rev-vdW-DF2 gives the step H2O* + Br* → HBr* + OH* on Mo(321) with a preadsorbed Br coverage of 6.3 nm⁻² (1.11 nm² cell) (remark: the saddle has no imaginary mode on a rigid slab; the saddle is mainly another motion than the bond's breaking) a breaking O-H bond distance at the TS of 1.79 Å, a H-Br bond length in the transition state (forming bond) of 1.47 Å, a q_ads(TS), net Bader charge of -0.59 e and a zero-point vibrational energy correction to the forward reaction barrier of -0.10 eV.